Ba₃Os₂RuRh₃P₆ (F222, no. 22) | BEEF-vdW (remark: doubtful: it includes the strain energy of another functional's geometry) | formation energy from the elements: -0.91 eV per atom
NH₄At (P4̄3m, no. 215) | PET-MAD-S 1.6 (machine-learned potential) | bulk modulus B: 12 GPa
MgRuO4 (P2/c), (001) surface, 7.6 Å film | optB86b-vdW (remark: doubtful: it includes the strain energy of another functional's geometry) | γ_surf: 1.36 J/m^2
Be₈S₇O (Imm2, no. 44) | HSE06+BSE | power reflection coefficient at 589 nm: 15.87 % | refractive index at 589 nm: 2.325
Ba₃Fe₃Si₂TaO₁₄ (P321, no. 150) | N12 (remark: not the ground state) | largest local spin magnetic moment μ_spin: 3.800 μB
CdGa₂SnAs₄ (I4̄2m, no. 121), scandium replacing tin, 1 out of 5 | r2SCAN+rVV10 (remark: doubtful: it includes the strain energy of another functional's geometry) | ΔE_sub: -1.01 eV
Ag5Al7 (Pm), Au substituting for Ag (site 1 of 4), 1 in 10 | PBEsol (remark: doubtful) | average DOS within approximately ±0.4 eV of the Fermi level: 0.271 states/eV per atom
MgSc₂SnSi (Pmc2₁, no. 26) | PBEsol+SOC | calculated bandgap energy: 0.00 eV
K₂NbCl₆ (P4/mnc, no. 128), neutral chlorine vacancy defect (1-fold site), 36-site supercell, all Δμ = 0 relative to the elemental phases | SevenNet-l3i5 (machine-learned potential) | E_form: 2.16 eV
Pd2AuBi4 (R-3m), neutral Pd-on-Au antisite, 28-atom cell | r2SCAN+D3(BJ) | average DOS within approximately ±0.4 eV of the Fermi level: 0.427 states/eV per atom
InGaSSe (Pmn21), (100) surface, 5.8 Å film | PBEsol | electron affinity (EA): 4.81 eV
Cd7Se6Te (R3m) | PBEsol+D3(BJ) | calculated gap between the highest occupied and lowest unoccupied levels: 0.000 eV